| Crystal | Method | Nearest-neighbor Ta distance at the lowest-energy site [Å] | Height above the topmost atom of the clean surface at the most stable adsorption site [Å] | QTAIM (Bader) charge at the minimum-energy site [e] | Unsigned Hirshfeld spin moment of the adatom in its ground-state adsorption site [Bohr magnetons] |
|---|---|---|---|---|---|
| isolated Pt adatom on Ta(110) under 1.5% biaxial compressive strain | r2SCAN+rVV10 | 2.53 | 1.87 | -1.05 | 0.00 |